Simulation summary

compound  system  method  remark  result
Si(CH3)(N(C(CH3)(NCH3))(CH3)) adsorbate on a Ru(0001) slab  -  optB88-vdW//rev-vdW-DF2  the same calculation in rev-vdW-DF2 missed its lab check  energy of formation from CH4(g), NH3(g), SiH4(g) and H2(g) 1.24 eV
Si(CH3)3/Mo(110) adsorption system  -  optB88-vdW//rev-vdW-DF2  the same calculation in rev-vdW-DF2 missed its lab check  formation energy (gas-phase references: CH4, SiH4, H2) -0.43 eV
N_O defect in amorphous InGaZnO4 with a low mass density of 4.75 g cm⁻³  O site with Zn–O = 2.06 Å and In–O = 2.07, 2.09 Å before defect formation, E_F = E_CBM, chemical potentials from ½N2 and ½O2  DD-PBE0  a learned potential made the glass; not checked against measurements, and a related check on crystals missed; one site in one model  E_f (q = +1) 5.96 eV; E_f (q = -1) 2.98 eV